crystal, symmetry, system, method, remark, result
HfSiO4, I41/amd, Pt on Hf's site, HSE, "spin-orbit coupling matters here, and is left out; less sure for a partly filled d or f shell; a charge may not be stable; the carriers may be the host's own; the host's gap may be too narrow", transition level above valence band (+2/+1) 0.18 eV; transition level below conduction band (+2/+1) 7.06 eV
Mn interstitial inside the layer of free-standing monolayer 2H-MoSe2, -, -, r2SCAN+rVV10, the same atoms are lower as another defect; such values missed their lab check, transition level above valence band (+1/0) 0.47 eV; transition level below conduction band (+1/0) 1.10 eV; transition level relative to the vacuum level (+1/0) -5.11 eV; transition level above valence band (0/-1) 1.61 eV; transition level below conduction band (0/-1) -0.04 eV; transition level relative to the vacuum level (0/-1) -3.97 eV
ordered Mg0.125Zn0.875Se, F-43m, "N at an interstitial site, chemically ordered alloy", r2SCAN with HSE06 band edges, a lower state may be missing; the host's gap may be too narrow, transition level above valence band (+1/0) 0.65 eV; transition level below conduction band (+1/0) 1.84 eV; transition level above valence band (0/-1) 1.70 eV; transition level below conduction band (0/-1) 0.79 eV
Si (silicon), -, "H at an interstitial site adjacent to a substitutional Au impurity, lowest-energy configuration for each charge state", HSE, the spin is unsure, transition level above valence band (+1/0) 0.24 eV; pressure coefficient of the transition level's height above the valence band (+1/0) 0 meV/GPa; pressure coefficient of the transition level's depth below the conduction band (+1/0) -17 meV/GPa
MgO (magnesium oxide), -, "O monovacancy, total spin moment of 1 μB in the +1 charge state and 0 μB in the 0 charge state", DD-r2SCAN, -, transition level above valence band (+1/0) 5.02 eV; transition level below conduction band (+1/0) 3.61 eV
cubic strontium titanate, Pm-3m, As on the O site, G0W0 from r2SCAN + r2SCAN relaxation energies, a charge may not be stable; the host's gap is unsure; not converged with the cell's size; not checked against measurements, transition level above valence band (+6/+5) 0.33 eV
Zn4SeS3, P-43m, "interstitial Au, an ordered alloy", DD-RSH-CAM, "a lower state may be missing; spin-orbit coupling matters here, and is left out; less sure for a partly filled d or f shell; this method missed its lab check", transition level above valence band (+1/-1) 3.19 eV; transition level below conduction band (+1/-1) 0.52 eV
rutile SnO2, P42/mnm, "Zn on Sn's site next to a vacancy of O, in its lowest form at each charge", HSEsol, not checked against measurements, transition level above valence band (+2/+1) 0.62 eV; pressure coefficient of the transition level's height above the valence band (+2/+1) -2 meV/GPa; pressure coefficient of the transition level's depth below the conduction band (+2/+1) 56 meV/GPa